Task: estimate the DFT (r2SCAN) result for Al13Ti3O21 (space group P-3).
Answer: compression modulus 237 GPa

Task: estimate the DFT (PBEsol) result for Ba4PbTi3O12 (space group Pm).
Answer: compression modulus 126 GPa

Q: What does DFT (r2SCAN) give for nickelphosphide (Ni3P)?
A: The compression modulus is 221 GPa.
In the lab, Ni3P (I-4) shows a bulk modulus of 195 GPa (schreibersite, 298 K, isothermal, 3rd-order Birch-Murnaghan fit, powder and single-crystal data combined, synchrotron XRD compression).